Simulation summary

Q: What does DFT-r2SCAN give for Na11Te4F3 in I4mm, tetragonal?
A: The average volume per atom is 22 Å3/atom.